Simulation summary

PW91 gives a neutral Bi vacancy defect (Vac(Bi)) in rock salt YBi (32-atom cell, Y-rich) (remark: doubtful: it includes the strain energy of another functional's geometry) a ΔEf of 0.87 eV.
r²SCAN+D3(BJ) predicts that a sheet of SnGeS2Se2 in C2/m (2 layers) has an electron affinity χ of 5.62 eV.
DFT-PBE predicts that a (112̄0)-oriented surface of TiMoCS in No. 187 (4.8 Å film) has a theoretical bandgap of 0.00 eV.
DFT-r2SCAN predicts that a (010)-oriented surface of TiTaW₂ in No. 35 (9.0 Å film) has a D(E) averaged from about 0.2 eV below to about 0.2 eV above EF of 1.123 states/eV per atom.